DFT (r2SCAN) predicts that HfPtCu (Cmcm) has a formation energy of -0.84 eV/atom.
DFT (r2SCAN) predicts that NiAs-type MnTe has a formation energy of -0.56 eV/atom. Measurements on it find a formation enthalpy of -111.3 kJ/mol (NiAs type).
DFT (r2SCAN) gives Ti2VFe3Ge3 (Pnma) a formation energy of -0.40 eV/atom.
DFT (r2SCAN) gives Sr2YAlO5 (Pbcm) a formation energy of -3.36 eV/atom.
r²SCAN+rVV10 gives Sb2SiSe7 (P-1) a formation energy of -0.22 eV/atom.
DFT (r2SCAN) predicts that Fe5N (C2/c) has a formation energy of -0.03 eV/atom.
DFT (r2SCAN) predicts that GeRuO3 (P21/c) has a formation energy of -1.37 eV/atom.
r²SCAN+U predicts that SnV2O5 (Cmcm) has a formation energy of -2.27 eV/atom.
r²SCAN+U predicts that CaMn2F6 (Pbcn) has a formation energy of -3.38 eV/atom.
DFT (r2SCAN) gives Y2ScFe6Os3B6 (R-3m) a formation energy of -0.34 eV/atom.
r²SCAN+U gives Cu3MnO4 (C2/m) a formation energy of -1.15 eV/atom.
DFT (r2SCAN) gives Nowotny–Juza LiZnP a formation energy of -0.66 eV/atom.
r²SCAN+rVV10 gives CoCu2GeAs3 (C2/m) a formation energy of -0.06 eV/atom.
DFT (r2SCAN) predicts that SrAg5Bi3 (P4/nmm) has a formation energy of -0.14 eV/atom.
DFT (r2SCAN) gives Fe32AsSe8S23 (Cm) a formation energy of -0.49 eV/atom.
DFT (r2SCAN) predicts that Mg3MoN4 (Pmmn) has a formation energy of -0.72 eV/atom.